{"formula": "Fr2MoOCl5", "sg": "I4mm, #107", "xc": "DFT (r2SCAN)", "min. optical phonon freq. at Γ (imag. as negative) [cm-1]": 24.70}
{"formula": "TiSn2Se6", "sg": "C2/m, #12", "case": "-1% equibiaxial strain in (001)", "xc": "rVV10", "min. optical phonon freq. at Γ (imag. as negative) [cm-1]": -76.98}
{"formula": "Mg2SnGeO6", "sg": "R3, #146", "xc": "SevenNet-l3i5 (machine-learned potential)", "min. optical phonon freq. at Γ (imag. as negative) [cm-1]": 160.8}
{"formula": "HfTa2NbC4", "sg": "Pmmm", "xc": "DFT (PBEsol)", "min. optical phonon freq. at Γ (imag. as negative) [cm-1]": 92.22, "electron-phonon coupling strength λ": 0.764, "average distance an electron travels between collisions at 300 K [nm]": 4.463}